DFT results

When the hafnium platinum oxide HfPt2O6 [P-31m] is calculated with SevenNet-0 (machine-learned potential), the lowest optical phonon frequency at Γ (imaginary shown as negative) is 99.78 cm-1.
We ran PET-OMAD-S (machine-learned potential) on PdBa2PH [P2_1/m] and found that its lowest optical phonon frequency at Γ (imaginary shown as negative) is 58.81 cm-1.